DFT results

Crystal; Space group; System; Method; Lowest ω_opt(Γ) (< 0 if imaginary) [1/cm]
ordered Si0.5Ge0.25Sn0.25; P3m1; pressurized to 4 GPa; r2SCAN meta-GGA; 52.63
Ag4PdCoSn2; Pm; -; SevenNet-l3i5 (machine-learned potential); 49.76
CdMg3S3Te; P3m1; -; PET-OMAD-S (machine-learned potential); 32.17
MnWSn; P63/mmc; -; SevenNet-0 (machine-learned potential); -105.4